We ran r²SCAN+rVV10 on monolayer SnSe on Au(110) and found that its unrelaxed work of separation is 1.08 J/m², its spacing is 2.54 Å, its work function of the contact is 4.97 eV and its change of vacuum level on adding the sheet is -0.780 eV.